DFT results

Compound & Case & Functional & Remark & Result \\
\hline
the reaction AlHCl* → AlH* + Cl* on Al-terminated RuAl(100) & - & r²SCAN+rVV10//rev-vdW-DF2 & the same calculation in rev-vdW-DF2 missed its lab check & activation barrier from the adsorbed reactant 0.60 eV \\
reaction Ru(CH2CHCHCH2)(PhEt)* → Ru(cyclo[C(CHCH3)CHCHCHCHCH])(CH2CHCHCH2)* + H* on Ru(0001) & PhEt: ethylbenzene & r²SCAN+rVV10//rev-vdW-DF2 & the same calculation in rev-vdW-DF2 missed its lab check & activation barrier from the adsorbed reactant 0.47 eV; energy of the transition state relative to the gas-phase reactant -3.45 eV \\